{"formula": "monoclinic Ta4VW", "sg": "C2/m", "case": "+1.5% shear strain between [010] and [001]", "xc": "vdW-DF2", "density of electronic states g(E) within roughly 0.2 eV on either side of the Fermi level [states/eV per atom]": 1.253}
{"formula": "orthorhombic Hf2SnO", "sg": "Fdd2", "case": "at 4 GPa", "xc": "r2SCAN+SOC", "density of electronic states g(E) within roughly 0.2 eV on either side of the Fermi level [states/eV per atom]": 0.232}
{"formula": "tetragonal GaCu2Ag", "sg": "P4/mmm", "xc": "PBEsol", "density of electronic states g(E) within roughly 0.2 eV on either side of the Fermi level [states/eV per atom]": 0.293, "Fermi velocity averaged over the Fermi surface [10⁵ m/s]": 10.38, "Hill shear modulus [GPa]": 27.51, "Young's modulus (Voigt–Reuss–Hill average) [GPa]": 77.26, "elastic stiffness c11 [GPa]": 194.1, "elastic stiffness c12 [GPa]": 73.41}
{"formula": "tetragonal Ru4Cu", "sg": "I4/m", "case": "+1.8% shear strain between [100] and [001]", "xc": "PBEsol", "density of electronic states g(E) within roughly 0.2 eV on either side of the Fermi level [states/eV per atom]": 1.247, "elastic strain energy [meV per atom]": 2.414, "τ [GPa]": 3.256}
{"formula": "orthorhombic Pd3S", "sg": "Cmcm", "case": "+1% biaxial strain in the (010) plane", "xc": "PBEsol", "density of electronic states g(E) within roughly 0.2 eV on either side of the Fermi level [states/eV per atom]": 0.400, "elastic strain energy [meV per atom]": 1.682, "mean biaxial stress (tension positive) [GPa]": 1.709}
{"formula": "tetragonal FeNiAg2", "sg": "P4mm", "xc": "PBEsol", "density of electronic states g(E) within roughly 0.2 eV on either side of the Fermi level [states/eV per atom]": 0.862, "Fermi velocity averaged over the Fermi surface [10⁵ m/s]": 2.874, "spin polarization near EF [%]": -66.01, "largest atomic spin magnetic moment [μ_B]": 2.743, "magneto-crystalline anisotropy energy per atom (positive values indicate an easy axis) [meV per atom]": -0.044, "magnetocrystalline anisotropy energy per unit volume (positive values favor an easy axis) [MJ/m³]": -0.506}
{"formula": "orthorhombic Pb3SeTe2", "sg": "Cmmm", "case": "at 4 GPa", "xc": "HSE06", "density of electronic states g(E) within roughly 0.2 eV on either side of the Fermi level [states/eV per atom]": 0.305}
{"formula": "Pt6GaSn", "sg": "Fm-3m", "case": "at 6 GPa", "xc": "r2SCAN", "density of electronic states g(E) within roughly 0.2 eV on either side of the Fermi level [states/eV per atom]": 0.467}
{"formula": "tetragonal Nb4Ge3", "sg": "I4/mmm", "xc": "r2SCAN", "density of electronic states g(E) within roughly 0.2 eV on either side of the Fermi level [states/eV per atom]": 0.580}
{"formula": "NiAs-type IrSn", "case": "-0.75% biaxial strain in the (11-20) plane", "xc": "LDA (VWN)", "density of electronic states g(E) within roughly 0.2 eV on either side of the Fermi level [states/eV per atom]": 0.407, "Fermi velocity averaged over the Fermi surface [10⁵ m/s]": 7.495}
{"formula": "orthorhombic VNi", "sg": "Amm2", "xc": "r2SCAN+rVV10", "density of electronic states g(E) within roughly 0.2 eV on either side of the Fermi level [states/eV per atom]": 1.352, "total energy with respect to the CsCl structure type [meV per atom]": -51.25}
{"formula": "trigonal MnN2Se2", "sg": "P-3m1", "xc": "HSE06", "density of electronic states g(E) within roughly 0.2 eV on either side of the Fermi level [states/eV per atom]": 0.109, "spin polarization near EF [%]": 99.98, "largest atomic spin magnetic moment [μ_B]": 3.664}
{"formula": "Zr2RuGe2", "sg": "P4/mbm", "xc": "PBEsol", "density of electronic states g(E) within roughly 0.2 eV on either side of the Fermi level [states/eV per atom]": 0.342}
{"formula": "monoclinic Pt3Ag2Cu2", "sg": "C2/m", "xc": "PBEsol", "density of electronic states g(E) within roughly 0.2 eV on either side of the Fermi level [states/eV per atom]": 0.505, "Hill shear modulus [GPa]": 52.24, "Young's modulus (Voigt–Reuss–Hill average) [GPa]": 143.9, "ν_VRH": 0.377, "aggregate compressional wave velocity VP [km s⁻¹]": 4.169, "polycrystalline transverse sound velocity [km s⁻¹]": 1.852}
{"formula": "orthorhombic MnBr2Cl", "sg": "Ama2", "xc": "HSE06", "density of electronic states g(E) within roughly 0.2 eV on either side of the Fermi level [states/eV per atom]": 0.178, "spin polarization near EF [%]": 100, "largest atomic spin magnetic moment [μ_B]": 4.089}
{"formula": "rhombohedral Mg2Ni3Si", "sg": "R-3m", "case": "-3% uniaxial strain along [0001]", "xc": "vdW-DF-C09", "density of electronic states g(E) within roughly 0.2 eV on either side of the Fermi level [states/eV per atom]": 0.352}
{"formula": "rhombohedral InAl4N2As3", "sg": "R3m", "xc": "revTPSS", "density of electronic states g(E) within roughly 0.2 eV on either side of the Fermi level [states/eV per atom]": 0.097}
{"formula": "monoclinic V5Se2S2", "sg": "C2/m", "xc": "optB86b-vdW", "density of electronic states g(E) within roughly 0.2 eV on either side of the Fermi level [states/eV per atom]": 0.705}
{"formula": "trigonal Ce2O2S", "sg": "P-3m1", "xc": "r2SCAN", "density of electronic states g(E) within roughly 0.2 eV on either side of the Fermi level [states/eV per atom]": 1.014, "spin polarization near EF [%]": 98.74, "largest atomic spin magnetic moment [μ_B]": 0.892}
{"formula": "orthorhombic CuAu5In2", "sg": "Pmm2", "xc": "r2SCAN", "remark": "doubtful: the k-mesh, or the interpolation on it, may be too coarse", "density of electronic states g(E) within roughly 0.2 eV on either side of the Fermi level [states/eV per atom]": 0.310}
{"formula": "CdI2-type ZrTe2", "case": "+0.8% uniaxial strain along [1-100]", "xc": "HSE06+D3(BJ)", "density of electronic states g(E) within roughly 0.2 eV on either side of the Fermi level [states/eV per atom]": 0.126}
{"formula": "Nb3C4", "sg": "Immm", "xc": "PBEsol", "density of electronic states g(E) within roughly 0.2 eV on either side of the Fermi level [states/eV per atom]": 0.451}
{"formula": "trigonal KCrOsO6", "sg": "P312", "xc": "LDA", "density of electronic states g(E) within roughly 0.2 eV on either side of the Fermi level [states/eV per atom]": 0.571, "spin polarization near EF [%]": 11.38, "largest atomic spin magnetic moment [μ_B]": 1.613}
{"formula": "orthorhombic Ba2IrPtIn4", "sg": "Amm2", "case": "+2% uniaxial strain along [010], other dimensions held", "xc": "r2SCAN", "remark": "doubtful", "density of electronic states g(E) within roughly 0.2 eV on either side of the Fermi level [states/eV per atom]": 0.382}